Calculated properties

We ran DFT-r2SCAN on CsMgAgTe2 in I-4m2 and found that its lattice constant a is 4.605 Å, its lattice constant c is 16.02 Å, its density is 5.088 g/cm³ and its mean distance to the nearest neighbour is 3.087 Å.
We ran DFT-r2SCAN on Sr3Ga3Ge2SbO14 in P321 (+1.5% biaxial strain in the (0001) plane) and found that its lattice constant a is 8.506 Å, its lattice constant c is 5.072 Å, its density is 5.032 g/cm³, its mean distance to the nearest neighbour is 1.896 Å, its shortest distance from Ga to its first shell of neighbours is 1.834 Å and its longest distance from Ga to its first shell of neighbours is 1.875 Å.